Calculated properties

crystal & space group & case & functional & remark & photon energy at which the absorption coefficient reaches 1 μm⁻¹ with spin-orbit coupling [eV] \\
\hline
As12 P4 Si9 Te4 Zn10 & I-4 & gap: HSE06, wavelength: 800, thickness: 500 & r2SCAN with spin-orbit coupling, by independent particles and with the shift to HSE06's gap, where absorption reaches 1 per μm & - & 2.03 \\
Ge1 In4 Na16 Te12 & I23 & gap: HSE06, wavelength: 248, thickness: 500 & r2SCAN with spin-orbit coupling, by independent particles and with the shift to HSE06's gap, where absorption reaches 1 per μm & - & 1.70 \\
As3 Cd1 Cu1 K2 Si1 & Pm & gap: HSE06, wavelength: 589, thickness: 500 & r2SCAN with spin-orbit coupling, by independent particles and with the shift to HSE06's gap, where absorption reaches 1 per μm & 0.39 eV above the gap & 1.19 \\